We ran r2SCAN+rVV10 on zinc blende GaN with Mg on 25% of the cation sites and W on 8.33% of the cation sites (stress-free, one quasi-random Ga32Mg12W4N48 cell) and found that its mean net Bader charge of Ga is 1.63 e, its mean net Bader charge of Mg is 1.69 e, its mean net Bader charge of W is 2.47 e and its mean net Bader charge of N is -1.72 e.
When a Pca2_1 Hf₀.₅Zr₀.₅O₂(111) ferroelectric capacitor with Ir(111) electrodes under short-circuit boundary conditions (6 cation planes thick, ordered alloy, fcc Ir strained to fit the film, abrupt single-domain model, polarization counted from cubic fluorite, polarized from bottom to top, with one O vacancy just under cation plane 2 from the bottom (by its place in the cubic fluorite), on a site that is fourfold in the bulk, one per 45 Å², neutral cell) is calculated with r2SCAN+rVV10 (remark: not checked against measurements), the d(vacancy–nearest Zr) after relaxation is 2.28 angstrom, the d(vacancy–nearest O) after relaxation is 1.82 angstrom and the d(vacancy–nearest Hf) after relaxation is 2.06 angstrom.
When a Sn atom (bonded to 4 N, and to Si and Ni of the surface) of intact adsorbed Sn(NMe2)4 on bare, unpassivated NiSi(010) (space group No. 62, Pnma setting, b shortest) (adsorbed at an areal density of 0.44/nm²) is calculated with PBEsol ΔSCF on r2SCAN+rVV10 geometries (remark: not checked against measurements; the thin slab distorts; the surface is metastable, as it has a lower form; at best metastable, as a reacted form is lower), the core-level Sn 3d5/2 binding-energy shift (relative to Sn bonded to 4 N in gaseous Sn(NMe2)4, after adding the adsorbate-free surface's work function) is -1.52 eV.
When Mn migration by the vacancy mechanism in TiAl3 [I4/mmm] (starting from Mn on Al's site and a vacancy of Al, whose lowest pair has Mn moved to Ti's site, rich limits set by the pure elements or spontaneous vacancies, ignoring other compounds) is calculated with RPBE on r2SCAN geometries (remark: the same calculation in r2SCAN missed its lab check; a lower, disordered structure isn't counted; an upper bound; diffusion in real samples may be far faster), the Ti-rich activation energy for diffusion via equilibrium vacancies is 2.52 eV and the Al-rich activation energy for diffusion via equilibrium vacancies is 3.04 eV.
We ran DFT-r2SCAN on an O atom (bonded to 2 Ga and 1 Zn; 2.78 Å from the defect) at interstitial H (charge +1; as a hydroxyl; nearest metals Ga at 2.4 Å, Zn at 2.4 Å, Ga at 2.7 Å, Ga at 2.7 Å and Zn at 2.9 Å) in amorphous Ga-Zn oxide (Ga:Zn = 1:1) (remark: not checked against measurements; a learned potential made the glass; includes a lasting rearrangement of the glass; without the cell's charged background, about 0.2 eV higher per unit of positive charge; with the core hole its sign may differ) and found that its O 1s XPS binding energy shift (initial-state approximation) referenced to the mean of all O sites in the defect-free film is 0.47 eV and its initial-state ΔBE(O 1s) vs. the same atom without the defect is 0.08 eV.
When a Cl atom (in ClHSSb; bonded to Sb) of the adsorbed product of the step O-SbCl2* + H2S → O-SbCl(SH)* + HCl (earlier: SbCl3 binds at O-H and loses Cl as HCl) on α-cristobalite SiO₂(101) surface with 4.9 single silanol groups per nm² (adsorbed at an areal density of 0.61/nm²) is calculated with HSE06 ΔSCF on r2SCAN+rVV10 geometries (remark: its lab check passed, but had no case like this; the product may have lower forms; less sure, as electrons probably drifted into a level that the hole pulls down), the Cl 2p3/2 core ionization energy (relative to the vacuum level of the surface with no adsorbate, calibrated using one experimental peak) is 204.76 eV.
When a Si vacancy near the interface of a Hf₀.₅Zr₀.₅O₂/SiO₂ stack on Si(001) (site coordinated to 4 Si in the Si layer, 7.2 Å below its upper (001) interface with SiO₂ (interface 1)) is calculated with DFT-r2SCAN (remark: one site in one model; the defect moves or rebonds away from this site; the same calculation in HSE06 missed its lab check), the (-1/-2) charge transition level above the Si VBM is 0.57 eV.
When the aqueous cleavage of the Ta-O bond of TaO(OH)2-OTaO(OH)2 (a cluster model of Ta2O5) by OH⁻ (3 further explicit waters, etchant at 1 mol/L, hydrolysis) is calculated with ωB97M-V/SMD//B3LYP-D4 (remark: this method missed its lab check; includes the metal's uptake of water; the metal may hold too few waters; forms with a further bridge, which can be much lower, were left out), the relative Gibbs energy of the pre-reactive complex (25 °C, separated reactants as zero) is -142.5 kJ/mol, the Gibbs energy of the activated complex for tantalum–oxygen bond rupture minus that of the isolated reactants at 25 °C is -90.0 kJ/mol and the ΔG of the product complex vs. separated reactants (25 °C) is -95.7 kJ/mol.
We ran r2SCAN+rVV10 on the etch step *Y + *OH + HBr(g) → *Y-Br + H2O(g) (HBr turning OH into H2O; once the site has reacted with 1 HBr) on bare bixbyite Y2O3(111) (1.94 nm² cell) and found that its calculated HOMO–LUMO gap of the thin slab before the step, including surface states is 3.52 eV, its calculated E_g of the thin slab at the TS, surface states included is 3.53 eV and its calculated E_LUMO − E_HOMO of the reacted thin slab (surface states counted, any gas product removed) is 3.52 eV.
When a phosphorus atom occupying an oxygen lattice site (P_O) in α-Al₂O₃ [R3̄c, no. 167] (q = +5, P displaced from the lattice site on relaxation, similar to a vacancy–interstitial complex) is calculated with r2SCAN + T-matrix (remark: not checked against measurements; the defect's scattering is probably a little low; a charged defect's resonance can depend on the cell's size), the lowest frequency of resonant phonon scattering, identified from phase shifts, sharp or broad is 3.9 THz.
When the recoil ejection of HfCl from the surface of amorphous HfO2 with 6.7 OH per nm², then modified (added HCl: 0.8 per nm²) (center-of-mass impulse on HfCl along the outward normal, with its Hf atom 3.26 Å below the highest atom and 6 Hf-O bonds to the substrate, cell area 1.19 nm², T = 0 K) is calculated with r2SCAN molecular dynamics (remark: not checked against measurements; a learned potential made the glass), the estimated outward kinetic energy of the ejected HfClO(OH) after a recoil of 21.38 eV is 3.52 eV and the estimated outward kinetic energy of the ejected HfClO(OH) after a recoil of 29.76 eV is 9.39 eV.
We ran DFT-HSE06 on interstitial carbon near the interface between amorphous Al₂O₃ and the underlying amorphous InGaZnO₄ (0.8 Å into the amorphous InGaZnO4 from interface 1, bonded to 1 Ga + 1 O at charge +2) (remark: one site in one model) and found that its net spin magnetic moment in charge state +2 is 0.00 Bohr magnetons, its C–O bond length, the shortest bond of the C atom, in charge state +2 is 1.116 angstrom and its Q(C) from IAO analysis, charge state +2 is 0.37 e.